r²SCAN+rVV10 gives the Pt(111)/wz-Al<sub>0.67</sub>Sc<sub>0.33</sub>N(0001)/Pt(111) heterostructure under short-circuit conditions (8 cation planes thick, ordered alloy with zigzag chains of the rarer cation, fcc Pt strained to fit the film, abrupt single-domain model, polarized from bottom to top, with one added H atom in the layer of cation plane 7 from the bottom, one per 55 Å², neutral cell, planes counted from the interface that the polarization points away from) (remark: not checked against measurements) a local density of states at the Fermi energy in cation plane 1 of 0.020 per eV per cation, a local density of states at the Fermi energy in cation plane 2 of 0.0027 per eV per cation, a local density of states at the Fermi energy in cation plane 3 of 0.00033 per eV per cation, a local density of states at the Fermi energy in cation plane 4 of 7.3e-05 per eV per cation, a local density of states at the Fermi energy in cation plane 5 of 0.00016 per eV per cation and a local density of states at the Fermi energy in cation plane 6 of 0.00034 per eV per cation.
r²SCAN predicts that the 12 In atoms in amorphous mixed oxide of indium, gallium and zinc in the atomic proportions 1:3:2 (defect-free quenched configuration #8) (remark: not checked against measurements; a learned potential made the glass) has a width (standard deviation) of the distribution of initial-state 1s shifts over indium atoms of 0.22 eV, a lowest initial-state In 1s BE shift relative to the site average of -0.30 eV and a largest upward shift of the In 1s core-level binding energy from its site-averaged value (initial-state model) of 0.46 eV.